Computed values

r2SCAN+D3(BJ)-ATM gives a substitutional Rb impurity at the Ba site (RbBa) in Ba2O13Ti6 [#12] (1 out of 4) a density of states within about 0.4 eV of the Fermi energy of 0.314 states/eV per atom.